Calculated properties

According to r²SCAN+rVV10, triclinic ordered InP0.5As0.25Sb0.25 in P1 has a computed energy of the lowest unoccupied state relative to the highest occupied state of 0.076 eV.
At the DFT (PBEsol) level, monoclinic LiScTe4 in P21/c shows a computed energy of the lowest unoccupied state relative to the highest occupied state of 0.000 eV.
At the DFT (PBE) level, As substituting for Ge (next to 3 Ge and 1 Si) in Ge3Si in P2/m (1 in 24) shows a computed energy of the lowest unoccupied state relative to the highest occupied state of 0.000 eV.
At the GFN1-xTB (tight binding) level, an O_{i}^0 center in trigonal Ge in P-3m1 ((0001)-oriented, in-plane biaxial strain of +1.5%, supercell size 36 atoms) shows a computed energy of the lowest unoccupied state relative to the highest occupied state of 0.040 eV.
At the WC level, an As_{Si} center (site 3 of 5) in monoclinic GeSi5 in P2/m (1 in every 20 substituted) shows a computed energy of the lowest unoccupied state relative to the highest occupied state of 0.000 eV.
At the WC level, a P_{Sb}^0 center in tetragonal ordered InP0.5Sb0.5 in P-4m2 (32-atom supercell) shows a computed energy of the lowest unoccupied state relative to the highest occupied state of 0.000 eV.
At the rSCAN level, a C_{S} center in tetragonal ordered HfSiSe0.5S0.5 in P4mm (1 in every 4 substituted) shows a computed energy of the lowest unoccupied state relative to the highest occupied state of 0.000 eV.
At the DFT (PBEsol) level, Sn substituting for In (site 1 of 2) in In2GaN3 in P3m1 (1 in 8) shows a computed energy of the lowest unoccupied state relative to the highest occupied state of 0.000 eV.
At the hybrid DFT (HSE06) level, Ag substituting for Si in GeSiO4 in C2221 (1 in 4) shows a computed energy of the lowest unoccupied state relative to the highest occupied state of 0.711 eV, a total spin magnetic moment of the cell of 1 μB and a highest spin moment of any atom of 0.314 μB.
At the PBE+D3(BJ) level, Cd2Hg3ZnSe6 in Cm shows a computed energy of the lowest unoccupied state relative to the highest occupied state of 0.020 eV.
According to hybrid DFT (HSE06), a Va_{As}^0 center (site 2 of 5) in trigonal Ga3Al3As5Sb in P3m1 (36-atom supercell) has a computed energy of the lowest unoccupied state relative to the highest occupied state of 0.017 eV, a total spin magnetic moment of the cell of 0.985 μB and a highest spin moment of any atom of 0.074 μB.
At the DFT-LDA level, Ga substituting for Si in wurtzite SiGe in P63mc (25% Ga) shows a computed energy of the lowest unoccupied state relative to the highest occupied state of 0.000 eV.
At the HSE06+D3(BJ) level, a neutral O interstitial in In5As4Sb in Cm (30-atom cell) (remark: doubtful: the step to a band edge, which was taken from another method's bands, may not hold here) shows a computed energy of the lowest unoccupied state relative to the highest occupied state of 0.000 eV.
According to r²SCAN+rVV10, trigonal TiPb2S6 in P-3m1 has a computed energy of the lowest unoccupied state relative to the highest occupied state of 0.162 eV.
According to HSEsol, an Al_{P}^0 center (site 1 of 3) in rhombohedral ordered AlP0.75As0.25 in R3m (32-atom supercell) (remark: doubtful: the moment doesn't fit the electron count, so bands are partly filled on this k-mesh) has a computed energy of the lowest unoccupied state relative to the highest occupied state of 0.000 eV, a total spin magnetic moment of the cell of 0.504 μB and a highest spin moment of any atom of 0.052 μB.
At the rev-vdW-DF2 level, a Sb_{S}^0 center (site 1 of 4) in rhombohedral GeSb2S4 in R3m (28-atom supercell) shows a computed energy of the lowest unoccupied state relative to the highest occupied state of 0.000 eV.